Within r²SCAN, ordered Mg₀.₅Zn₀.₅Pd₇ in P4/mmm, tetragonal is found to have a reflectance at a wavelength of 450 nm of 63 %, a reflectance at a wavelength of 550 nm of 67 %, a reflectance at a wavelength of 633 nm of 70 % and a reflectance at a wavelength of 650 nm of 70 %.
Within r²SCAN, LaNi10Si2 in P4/nmm is found to have a formation energy per atom of -0.36 eV/atom.
the Fe-Co-Ni compound FeCo₂Ni₉ in P4/mmm, tetragonal was studied in r²SCAN, where its width of the hyperbolic region equals 0.00 eV and its ⟨ε2^inter⟩ (800–2500 nm) equals 34.
manganese gallium silicide (Mn₅Ga₂Si) in I4/mmm, tetragonal was studied in r²SCAN, where its free-carrier plasma frequency equals 4.25 eV, its RMS Fermi velocity equals 4.49 ×10⁵ m/s, its ρ0λ product equals 13.0 ×10⁻¹⁶ Ω m², its lowest plasma frequency ωp equals 3.92 eV, its Drude plasma energy (maximum over directions) equals 4.84 eV and its ρλ product along the best axis equals 11.3 ×10⁻¹⁶ Ω m².
CuInTe2 in R3m was studied in r2SCAN+rVV10, where its nearest-neighbour bond length d(Cu–Te) equals 2.57 angstrom and its nearest-neighbour bond length d(In–Te) equals 2.73 angstrom.
Within r2SCAN+rVV10, ZnCaSrSbP in Cmc2₁, orthorhombic is found to have an electric field gradient Vzz at Sr of 5.91 ×10²¹ V/m², an EFG asymmetry parameter η at the Sr site of 0.14, an abs(CQ) for Sr of 43.6 MHz, a highest nuclear quadrupole resonance frequency of strontium of 7.25 MHz, an electric field gradient Vzz at Ca of 3.12 ×10²¹ V/m² and an EFG asymmetry parameter η at the Ca site of 0.02.
Within r2SCAN+rVV10, calcium actinium indium nitride (CaAc₂InN) in P4/mmm, tetragonal is found to have a Bader volume averaged over Ca sites of 15.6 Å3, a Bader volume averaged over Ac sites of 29.0 Å3, a Bader volume averaged over In sites of 50.1 Å3 and a Bader volume averaged over N sites of 17.9 Å3.
Within r2SCAN shifted to the HSE06 gap, strontium bismuth fluoride (SrBiF₇) in P2₁/m, monoclinic is found to have an absorption threshold for vertical transitions at α = 1 μm⁻¹ of 4.54 eV, a calculated absorption threshold measured from the band-gap energy of 0.29 eV, an absorption threshold for vertical transitions at α = 10 μm⁻¹ of 4.88 eV, an optical absorption coefficient for vertical transitions at a wavelength of 589 nm of 0.00 per μm and a maximum theoretical PV efficiency for a 0.5-micrometer-thick absorber (direct absorption only) of 0.0 %.